Si(111), with one Cl on each top Si atom, after replacing 5.2 Cl per nm² by F, removal of one surface atom as SiF(g), 1.15 nm² cell / rev-vdW-DF2//r2SCAN+rVV10 (remark: not checked against measurements; an upper bound) / lowest removal energy found among the sites, with any ligands supplied by the surface 5.50 eV